{"compound": "Mg3Zr", "space_group": "P4/mmm", "system": "neutral Mg-on-Zr antisite, 32-atom cell, Zr-rich", "method": "r²SCAN", "formation energy [eV]": 0.22}
{"compound": "Cs3SO4F", "space_group": "P-43m, #215", "system": "neutral oxygen self-interstitial (O_i), 36-atom supercell, referenced to the pure elements", "method": "MACE-MPA-0+D3(BJ) (machine-learned potential)", "formation energy [eV]": 2.26}
{"compound": "Ba5SbP2", "space_group": "Fmmm, #69", "system": "neutral antimony vacancy defect (Vac_Sb), 32-atom supercell, referenced to the pure elements", "method": "vdW-DF-cx", "remark": "doubtful: it includes the strain energy of another functional's geometry", "formation energy [eV]": 5.05}
{"compound": "Ti4WGe3", "space_group": "C2/c, #15", "system": "neutral germanium vacancy defect (Vac_Ge) (next to 2 Ge and 8 Ti), 32-atom supercell, referenced to the pure elements", "method": "SCAN+rVV10", "remark": "doubtful: it includes the strain energy of another functional's geometry", "formation energy [eV]": 3.40}
{"compound": "Pb8S3SeTe4", "space_group": "R-3m", "system": "neutral Pb vacancy (next to 3 S and 3 Te), 32-atom cell, from the pure elements", "method": "HSE06", "remark": "doubtful: it includes the strain energy of another functional's geometry", "formation energy [eV]": 2.54}
{"compound": "Ca2Pt3PdAl4", "space_group": "P-4m2, #115", "system": "neutral platinum vacancy defect (Vac_Pt) (5-fold site), 30-atom supercell, referenced to the pure elements", "method": "MACE-MPA-0 (machine-learned potential)", "formation energy [eV]": 3.28}
{"compound": "NbPtCu4", "space_group": "F-43m", "system": "neutral Cu vacancy, 24-atom cell, from the pure elements", "method": "HSE06", "remark": "doubtful: it includes the strain energy of another functional's geometry", "formation energy [eV]": 0.49}
{"compound": "Mg2In3MnS8", "space_group": "R-3m, #166", "system": "neutral magnesium vacancy defect (Vac_Mg), 28-atom supercell, referenced to the pure elements", "method": "r²SCAN", "formation energy [eV]": 4.41}
{"compound": "HfZrPtS6", "space_group": "P3m1", "system": "neutral S vacancy (site 1 of 6), 36-atom cell, from the pure elements", "method": "r2SCAN+D3(BJ)", "formation energy [eV]": 4.59}
{"compound": "MgCu2O4", "space_group": "Imma, #74", "system": "neutral interstitial lithium (Li_i), 28-atom supercell, referenced to the pure elements", "method": "r²SCAN", "formation energy [eV]": -4.02}
{"compound": "CaPdPtGe2", "space_group": "I-4m2, #119", "system": "neutral germanium vacancy defect (Vac_Ge), 25-atom supercell, referenced to the pure elements", "method": "HSE06", "remark": "doubtful: it includes the strain energy of another functional's geometry", "formation energy [eV]": 1.35}
{"compound": "BaPt4Pd8", "space_group": "C2/m, #12", "system": "neutral platinum on the palladium site (Pt_Pd) (14-fold site), 26-atom supercell, referenced to the pure elements", "method": "HSE06", "remark": "doubtful: it includes the strain energy of another functional's geometry", "formation energy [eV]": 0.23}
{"compound": "TaRuPtPd", "space_group": "Pmmm, #47", "system": "neutral platinum on the tantalum site (Pt_Ta), 32-atom supercell, referenced to the pure elements", "method": "r2SCAN+D3(BJ)-ATM", "formation energy [eV]": 2.86}
{"compound": "Ga5As3Sb2", "space_group": "I-4m2, #119", "system": "neutral antimony vacancy defect (Vac_Sb), 30-atom supercell, referenced to the pure elements", "method": "PET-MAD-S 1.6 (machine-learned potential)", "formation energy [eV]": 2.94}
{"compound": "In4PAs3", "space_group": "Pmn21, #31", "system": "neutral arsenic vacancy defect (Vac_As) (site 2 of 3), 32-atom supercell, referenced to the pure elements", "method": "AM05", "remark": "doubtful: it includes the strain energy of another functional's geometry", "formation energy [eV]": 2.22}
{"compound": "In2Ga5P6As", "space_group": "P1, #1", "system": "neutral phosphorus vacancy defect (Vac_P) (site 1 of 6), 42-atom supercell, referenced to the pure elements", "method": "PBEsol+D3(BJ)", "remark": "doubtful: it includes the strain energy of another functional's geometry", "formation energy [eV]": 2.72}